Calculated properties

[transition-state theory on r2SCAN+rVV10] amorphous SiO2 surface with an OH density of 4.1 nm⁻², diethylzinc adsorbed on a full inhibitor layer of (dimethylamino)trimethylsilane (bound by SiMe3(NMe2) + H* → SiC3H9* + C2H7N; 2.8 per nm²), less one molecule per cell,, in-plane cell area 1.45 nm² (remark: not checked against measurements; one patch of a glass that a learned potential made; the slab has a lower form; with estimated vibrations): Arrhenius activation energy for molecular desorption (250 °C) = 0.67 eV, log10 of the frequency factor for molecular desorption in s⁻¹ at 250 °C = 17.0, log10 of the molecular desorption rate constant in s⁻¹ at 150 °C = 9.0, log10 of the molecular desorption rate constant in s⁻¹ at 250 °C = 10.5, log10 of the molecular desorption rate constant in s⁻¹ at 350 °C = 11.5